DFT results

## FeGa2S4 [P-3m1], NM calculation
rev-vdW-DF2 results
energy relative to the ferromagnetic start: -460.3 meV per Fe atom